Simulation summary

LAK gives AgBr$_{7}$In$_{2}$ (R$\bar{3}$m) (remark: doubtful: it includes the strain energy of another functional's geometry) a ΔH$_{f}$ of -0.78 eV per atom. SevenNet-0 (machine-learned potential) gives Ag2AlBiO4 (P2/m) a bulk modulus of 107 GPa. r2SCAN+D3(BJ) predicts that C10H7Cl2NO3S (P-1) has an effective mass of electrons of 5.76 m0. rVV10 predicts that C6H17SbN2O5 (P-1) has a calculated E$_{g}$ of 2.30 eV. PBEsol predicts that MgLi2SiS2Se2 (Pm) (Pm order with 58% unlike pairs) has a ΔH$_{f}$ of -1.05 eV per atom. AM05+SOC predicts that Ni$_{2}$O$_{6}$ScTa (R3) has a net magnetic moment μ of 0.00 μB per atom. LDA predicts that STe$_{3}$WZr (P3m1) (remark: doubtful) has a density of states N(E) averaged over approximately E$_{F}$ ± 0.2 eV of 0.375 states/eV per atom. HISS gives C$_{6}$H$_{10}$Cl$_{4}$N$_{4}$Pd (P$\bar{1}$) (using the C$_{6}$H$_{10}$Cl$_{4}$N$_{4}$Ni cell parameters) a calculated minimum direct energy gap of 4.451 eV.